{"formula": "Sr3LiPd3", "sg": "Cmcm", "xc": "r2SCAN", "bulk elastic modulus [GPa]": 44}
{"formula": "Sr2RhGa6", "case": "(10-10) surface slab, slab thickness of about 10 Å, surface indexed in the ordered cell", "xc": "vdW-DF-cx", "work function Φ [eV]": 2.26}
{"formula": "Fe2SnBiO6", "sg": "R3", "case": "neutral missing Fe atom (VFe) (3-fold site), pure-element reservoirs, 40-atom supercell", "xc": "HSE06", "remark": "not the ground state; doubtful: it includes the strain energy of another functional's geometry", "E_form [eV]": 1.93}
{"formula": "V6Mo5Ir", "sg": "Immm", "case": "neutral missing vanadium atom (Va_V) (8-fold site), 24 atoms per supercell", "xc": "r2SCAN", "D(E) averaged from about 0.4 eV below to about 0.4 eV above EF [states/eV per atom]": 0.707}
{"formula": "LiVO2", "sg": "I4_1/amd", "case": "neutral missing O atom (Va_O), pure-element reservoirs, 32-atom supercell", "xc": "r2SCAN", "E_form [eV]": 5.77}
{"formula": "SrMgPt2Zn", "sg": "I-4m2", "case": "neutral Zn-on-Pt antisite defect (ZnPt), pure-element reservoirs, 25-atom supercell", "xc": "MACE-MPA-0 (machine-learned potential)", "E_form [eV]": 1.26}
{"formula": "ZrCo2P2", "sg": "P-3m1", "xc": "PBEsol", "lowest zone-center optical phonon frequency (negative if imaginary) [1/cm]": 174.1}
{"formula": "HfSnO4", "sg": "Pmn2_1", "xc": "HSE06@PBE", "computed max. energy gap near EF [eV]": 4.125, "computed electronic gap between occupied and empty levels [eV]": 4.125}